Simulation summary

According to HSE06 on r2SCAN geometries (VASP), Hf substituting for Si at an intrinsic stacking fault (ISF) on (111) in silicon carbide (F-43m) (charge 0, relative to its site in the bulk) (remark: not checked against measurements) has a relative energy of the site with local hexagonal stacking 0.3 Å from the fault midplane on the cation-face side of -0.212 eV, a relative defect energy ΔE at a hexagonal (h) site 2.2 Å from the fault mid-plane towards the anion-polar face of -0.012 eV and a site energy at 2.8 Å from the fault center toward the cation face (cubic stacking) of -0.214 eV. According to HSE06 on r2SCAN geometries (VASP), Sc on Ga's site at the extrinsic stacking fault on (111) in GaAs (F-43m) (charge 0, relative to its site in the bulk) (remark: not checked against measurements) has a site energy at 1.2 Å from the fault center toward the anion face (cubic stacking) of -0.065 eV and a relative energy of the site with local hexagonal stacking 2.0 Å from the fault midplane on the cation-face side of -0.052 eV. According to r2SCAN (VASP), the Cu interstitial at an extrinsic (111) SF in silicon (Fd-3m) (charge +1, relative to its lowest site in the bulk) (remark: not checked against measurements; the reference site may not be converged) has an E_site at d = 12.6 Å from the fault center (next to 6 Si) of 0.074 eV, an E_site at d = 15.3 Å from the fault center (next to 4 Si) of 0.000 eV and an E_site at d = 15.7 Å from the fault center (next to 6 Si) of 0.071 eV. At the HSE06 on r2SCAN geometries (VASP) level, Tl substituting for In at an intrinsic stacking fault (ISF) on (111) in indium phosphide (F-43m) (charge 0, relative to its site in the bulk) (remark: not checked against measurements) shows a relative energy of the site with local hexagonal stacking 0.4 Å from the fault midplane on the cation-face side of 0.008 eV and a relative defect energy ΔE at a hexagonal (h) site 3.0 Å from the fault mid-plane towards the anion-polar face of 0.000 eV. At the HSE06 on r2SCAN geometries (VASP) level, N on Ge's site at the extrinsic stacking fault on (111) in Ge (Fd-3m) (charge 0, with its carrier, as in a heavily doped crystal, relative to its site in the bulk) (remark: not checked against measurements; the cell has little or no gap) shows a site energy at 1.2 Å from the fault center (cubic stacking) of -0.039 eV, a relative energy of the site with local hexagonal stacking at a distance of 2.0 Å from the middle of the fault of -0.021 eV and a site energy at 5.3 Å from the fault center (cubic stacking) of -0.050 eV. According to PBEsol, the solute Mo on the (111) surface of Cu (Fm-3m) (unreconstructed, with the A step (close-packed, with a square microfacet), on the vicinal (557) surface with terraces 12.4 Å wide, one Mo per 7.6 Å of step, relative to Mo in place of a top-layer Cu atom in the terrace's middle) (remark: not checked against measurements) has an E_site (solute replacing Cu at the step edge) of 0.50 eV, a site energy E_site of an impurity substituting for an outermost-layer Cu atom at the bottom of the step of -0.22 eV, an energy of the adatom site at the step, with the extra Cu atom at its bulk chemical potential of 1.07 eV and a site energy as a terrace adatom (extra Cu atom referenced to the bulk) of 2.07 eV. At the PBEsol on rescaled r2SCAN geometries (VASP) level, Te substituting for Al at an intrinsic stacking fault (ISF) on (111) in aluminum (Fm-3m) (relative to its site in the bulk) (remark: not checked against measurements) shows a relative energy of the site with local hexagonal stacking at a distance of 1.2 Å from the middle of the fault of -0.162 eV and a site energy at 3.5 Å from the fault center (cubic stacking) of -0.032 eV. According to PBEsol on rescaled r2SCAN geometries (VASP), Sb substituting for Ru at an intrinsic stacking fault (ISF) on (111) in ruthenium (Fm-3m) (relative to its site in the bulk) (remark: not checked against measurements; the reference site may not be converged) has a relative energy of the site with local hexagonal stacking at a distance of 1.1 Å from the middle of the fault of 0.762 eV, a site energy at 3.2 Å from the fault center (cubic stacking) of 0.240 eV and a site energy at 5.4 Å from the fault center (cubic stacking) of -0.053 eV.